compound; space group; system; measured; theory; remark; WF [eV]
(001) Bi2Sn6AuPd surface; P2; film thickness 17.6 Å; -; r2SCAN; -; 4.1
Sn3S2Se3Te; Cm; ultrathin sheet, thickness of 2 layers; -; LDA; doubtful; 5.6
(010) MoW3 surface; Cmmm; film thickness 6.7 Å; -; PBE; -; 4.8
(111) Cu3Au-type Rh3Hf surface; -; film thickness 4.5 Å; -; PBE; -; 4.6
(001) tetragonal WSi2 surface; I4/mmm; film thickness 3.9 Å; WSi2 (I4/mmm): work function 4.62 eV; PBEsol; -; 4.5
(11-20) trigonal SrGe2 surface; -; film thickness 10.5 Å; -; PBE; -; 3.6
TiNiSi2; Pmn21; (100) surface, 3.8 Å film; -; r2SCAN; -; 4.6
(11-20) SnCdSb2 surface; R3m; film thickness 7.1 Å; -; LDA; -; 4.8
CoB; -; (010) slab, ca. 11 Å thick, outermost boron exchanged for phosphorus; -; RPBE; -; 5.0
Zr3CN2; P-3m1; (10-10) surface, 8.5 Å film; -; RPBE; -; 3.5
(001) NiAs2 surface; C2/c; film thickness 10.5 Å; -; PBEsol; -; 4.9
TiSi; -; (100) slab, ca. 7 Å thick, outermost titanium exchanged for niobium; -; optB86b-vdW; -; 4.0
MnP-type NiSi; Pnma; (001) surface, 13.8 Å film; NiSi (Pnma): work function 4.82 eV; revPBE; -; 4.3
(0001) Nb3Te4 surface; P6_3/m; film thickness 5.5 Å; -; r2SCAN; -; 4.5
ZrPbS2F2; -; point defect Zr_Pb^{×} in a sheet, supercell of 24 atoms; -; PBEsol; doubtful; 5.0
(100) La2Sb surface; I4/mmm; film thickness 4.7 Å; -; revPBE; -; 1.6
(100) W2Ti surface; Fmmm; film thickness 4.7 Å; -; PBEsol; -; 3.7
(110) Ta2Nb4C3 surface; C2/m; film thickness 9.2 Å; -; r2SCAN; -; 3.2
Cu; -; (001) film, about 7 Å thick, with Sn for the outermost Cu; -; PBE; -; 3.7
MgZr; R-3m; (11-20) surface, 7.6 Å film; -; r2SCAN; -; 3.4
RhGe; Pnma; (001) surface, 6.5 Å film; -; r2SCAN; -; 4.7
(110) Al3Cu surface; P4/mmm; film thickness 3.9 Å; -; PBEsol; -; 4.5
NiPt; R-3m; (11-20) surface, 5.3 Å film; -; PBEsol; -; 4.8
In; Im-3m; (110) surface, 13.1 Å film; In (tetragonal, I4/mmm): work function 4.12 eV; PBEsol; -; 4.0
(101) Cu2Ca3O4Cl2 surface; I4/mmm; film thickness 11.4 Å; -; LDA; -; 5.3
W3Re; Immm; (010) surface, 4.4 Å film; -; WC; -; 4.8
(110) B2 RuTi surface; Pm-3m; film thickness 8.7 Å; -; PBE; -; 4.5
(100) ThSb2 surface; P4/nmm; film thickness 6.5 Å; -; rev-vdW-DF2; -; 4.2
(10-10) hexagonal Laves phase Al2Zr surface; -; film thickness 13.7 Å; -; PBE; -; 3.8
(010) Zr4CN surface; Cmmm; film thickness 15.3 Å; -; PBEsol; -; 3.2
AuCuSn2; P-6m2; (11-20) surface, 10.6 Å film; -; r2SCAN; -; 4.4
(010) InScN2 surface; C2/m; film thickness 8.0 Å; -; RPBE; -; 4.0